First-principles data

r²SCAN-D4//ωB97X-D3(BJ) run on the gas-phase dissociation AlH2(NEtMe) → AlH(NEtMe) + H (remark: not checked against measurements) finished: energy required to break the bond at T = 0 K = 3.44 eV
r2SCAN run on amorphous In-Ga-Zn oxide (In:Ga:Zn = 4:2:3), In atom (bonded to 5 O; 3.68 Å from the defect) at interstitial H (charge -1; as a hydroxyl; nearest metals Zn at 2.3 Å, Zn at 2.5 Å, Zn at 2.7 Å, In at 2.7 Å and In at 2.8 Å) (remark: not checked against measurements; a learned potential made the glass; it may ionize in a larger cell; metals trap two of the electrons, and in HSE06 such forms are almost never as stable as charge +1; without the cell's charged background, about 0.2 eV higher per unit of positive charge; with the core hole its sign may differ) finished: initial-state In 1s core-level binding energy shift relative to the In average in the defect-free film = 0.22 eV, initial-state chemical shift of the In 1s XPS binding energy from the same atom's defect-free value = 0.00 eV
scalar-relativistic r²SCAN run on isolated neutral He–Ne diatomic system, lowest electronic state found, spin-unrestricted finished: ⟨S^2⟩ at 2 Å separation = 0.00, ⟨S^2⟩ at 2.2 Å separation = 0.00, ⟨S^2⟩ at 2.4 Å separation = 0.00
RPBE ΔSCF on r²SCAN+rVV10 geometries run on bare RuAl(110) surface, surface Ru atom (bonded to H, 6 Al and 4 Ru; level with the adsorbate-free surface's top heavy atom; one of 2 alike) beside reacted HBr (split into Br (on Al and Ru) and H (on Ru)), coverage 1.00 per nm² (remark: its lab check passed, but had no case like this; its calibration, in a metal, may not carry over; other products may be lower) finished: binding energy of the Ru 3d5/2 photoemission line (zero at the Fermi level, calibrated using one measured line) = 278.65 eV